First-principles data

Calculations on β-Si3N4 ([11-20] axis strained uniaxially by +3%) with DFT (PBE) (remark: doubtful) yield an elastic strain energy of 9.291 meV per atom.
Calculations on InN ((0001)-plane biaxial strain: +3%) with MACE-MPA-0 (machine-learned potential) yield an elastic strain energy of 19.03 meV per atom and an average in-plane stress (σxx + σyy)/2 (tensile > 0) of 6.028 GPa.